Computed values

formula	symmetry	theory	remark	result
LaIr₂As₂	P4/nmm, No. 129	r2SCAN	-	shear modulus 66.3 GPa; Young's modulus 175 GPa; Poisson ratio 0.32; density 12 g/cm³; hydrostatic bulk modulus 164 GPa; universal anisotropy index 0.09
LaPd₄Si₂	P4₂/mnm, No. 136	r2SCAN	metallic, and in good metals electrons carry most of the heat	bulk over shear modulus 2.90; longitudinal sound speed 4.95 km/s; transverse sound speed 2.41 km/s; mean sound speed 2.70 km/s; Debye temperature 313 K; minimum lattice thermal conductivity 0.82 W/(m K)
CuMnS₂	I4̄2d, No. 122	r2SCAN	-	interband ε2 (0.5 eV) 15; interband ε2 (0.75 eV) 3.9; interband ε2 (1 eV) 1.6; interband ε2 (1.25 eV) 0.83; interband ε2 (1.5 eV) 0.45; interband ε2 (2 eV) 0.34
TaCoRuAl	F4̄3m, No. 216	r2SCAN	-	nearest neighbours (Co–Al) 2.62 Å; nearest neighbours (Ta–Co) 2.62 Å; nearest neighbours (Ta–Ru) 2.62 Å